Compound & Symmetry & System & Theory & Calculated band gap [eV] \\
\hline
TiZrHf$_{2}$N$_{4}$Br$_{4}$ & Fmm2, no. 42 & two-dimensional structure, 2 layers thick & r2SCAN+D3(BJ) & 1.49 \\
wolframite-type TaScO$_{4}$ (010) surface & P2/c, no. 13 & film thickness 5.7 Å & r2SCAN+D3(BJ) & 4.60 \\